| compound | space group | case | method | remark | result |
|---|---|---|---|---|---|
| Cu2ZnGeO4 | P2/c | (12-3) surface | r²SCAN | - | surface energy 0.99 J/m² |
| Ba3SiTe5 | Pna2_1, no. 33 | - | HSE06 | - | calculated band gap 1.98 eV |
| V5Pt46Au12 | C2/m, no. 12 | - | LDA | - | calculated band gap 0.00 eV |
| HfZnGaAl | Pmmm, no. 47 | - | r²SCAN | - | net moment 0.00 μB per atom |
| RuSb2O6 | P4_2/mnm, no. 136 | - | r²SCAN | the magnetic order is undecided | largest atomic moment 0.14 μB; magnetisation 0.02 T; size of the spin polarisation at Fermi level 86 % |
| Li2Sr4(O2)5 | P2_1/c, no. 14 | - | HSE06 | - | calculated band gap 5.19 eV |
| ZnBe3Te4 | Pmn2_1, no. 31 | (230) surface | r²SCAN+rVV10 | - | surface energy 0.49 J/m² |
| Li2HgSiO4 | Pmn2_1, no. 31 | - | QSGW | - | calculated band gap 5.16 eV |
| HgSn10As30 | R-3m, no. 166 | - | r²SCAN+rVV10 | - | energy of formation -0.02 eV per atom |
| AlSi2B4O5N4(OH) | P-1, no. 2 | - | r²SCAN | - | bulk modulus 73 GPa |
| LiMgAl2SbTe3 | Cm, no. 8 | - | r²SCAN+rVV10 | - | energy of formation -0.70 eV per atom |
| Ba7SrBi4Rh3IrO20 | P1, no. 1 | - | r²SCAN+rVV10 | - | calculated band gap 0.35 eV |
| Sc4Zr8N15 | C2/m, no. 12 | slab: large | r²SCAN | −0.32 eV and −0.47 eV on other faces | adsorption energy of F by r2SCAN 0.08 eV |
| NaGaGeSe4 | I-4, no. 82 | - | r²SCAN+rVV10 | - | energy of formation -0.70 eV per atom |
| La3PTe2 | Immm, no. 71 | - | r²SCAN | - | bulk modulus 62 GPa |
| Pd5Cu2In | P4/mmm, no. 123 | - | r²SCAN | - | energy of formation -0.30 eV per atom |
| RbHf3ZrN5 | R3m | - | r²SCAN | - | density 9.71 g/cm³; energy above competing phases 61 meV/atom; cohesive energy 6.61 eV/atom; states at Fermi level 0.17 per eV per atom |
| ordered In0.5Al0.5N | Pna2_1, no. 33 | - | r²SCAN+rVV10 | - | bulk modulus 177 GPa |
| Na5Ca7Co4N12 | Pm, no. 6 | - | r²SCAN | - | energy above competing phases 35 meV/atom; cohesive energy 3.96 eV/atom |
| Li6Zr2O7 | C2/c | O vacancy | the study of a defect (r²SCAN, against HSE06's band edges) | - | mid-gap formation energy of an O vacancy at the oxygen-poor limit -1.32 eV |
| ZnGa2SnN4 | I-4, no. 82 | - | r²SCAN | - | energy of formation -0.36 eV per atom |
| YAu3Zn2 | P-3m1, no. 164 | - | r²SCAN | - | shear modulus 34 GPa; Young's modulus 92 GPa |
| Mg3WN4 | Pnma, no. 62 | (100) surface | r²SCAN+rVV10 | - | semilocal ionisation energy 5.11 eV; semilocal electron affinity 1.41 eV |
| Cr2MoO6 | P-42_1m, no. 113 | - | r²SCAN+U | - | bulk modulus 237 GPa |